First-principles data

[GGA-PBE] (10-10)-oriented FePd surface (R-3m), 6.3-Å-thick slab: surface energy = 1.59 J/m2
[LDA] (100)-oriented PtSi2Zr surface (Pmn2_1), 6.1-Å-thick slab (remark: doubtful: it includes the strain energy of another functional's geometry): surface energy = 1.52 J/m2